Zr5TiN6 (C2/m, #12), neutral nitrogen vacancy (V_N) by r2SCAN meta-GGA → change of the net moment by a vacancy 0.00 μB
CdZn4Te5 (P3m1) by r2SCAN+rVV10 → density 5.73 g/cm³, energy above competing phases 18 meV/atom, cohesive energy 2.57 eV/atom
LiSn3Te4 (Cmmm, #65) by r2SCAN+rVV10 → formation energy -0.4 eV per atom
LiMg6ScO8 (P4/mmm) by r2SCAN meta-GGA → bulk modulus 164 GPa